Calculated properties

When a neutral In vacancy in orthorhombic In4Se3 (space group Pnnm, no. 58) (at the In-rich extreme) is calculated with r²SCAN+rVV10, the formation energy is 0.66 eV. When monoclinic Rb3AlO3 (space group C2/m, no. 12) is calculated with the Bethe-Salpeter equation (on r²SCAN's bands), the binding energy of the lowest singlet exciton by the Bethe-Salpeter equation is 0.716 eV, the height of the first bright exciton above the lowest singlet is 607 meV, the separation of the lowest singlet from the first that isn't dark is 80 meV, the total oscillator strength of the first bright exciton is 0.64 per nm³, the best-polarised oscillator strength of the first bright exciton is 1.9 per nm³ and the height of the lowest singlet exciton above the lowest triplet is 69.5 meV. When Y11GaW12O48 (space group Cm) is calculated with r²SCAN+U (remark: the magnetic order is undecided), the magnetic moment is 0.17 μB per atom. We ran r2SCAN meta-GGA on cubic Zn6SnO8 (space group Fm-3m, no. 225) and found that its formation energy is -1.54 eV per atom.